{"formula": "ordered Mg0.2Hg0.8Se0.4Te0.6", "sg": "R3m", "xc": "r²SCAN", "atomic volume [Å³/atom]": 32.7}